First-principles data

compound  case  method  remark  E_a(D) of the defect (q = +2, 100–400 °C) [eV]  common logarithm of the pre-exponential diffusion constant D₀ in cm² s⁻¹, charge state +2, 100 to 400 °C
O-site vacancy in the amorphous phase of InGaZnO4  168-atom supercell, sample 7  DD-PBE0 + transition-state theory with r2SCAN prefactors  a learned potential made the glass; not checked against measurements; corrected for the glass's own relaxation  1.54  -0.5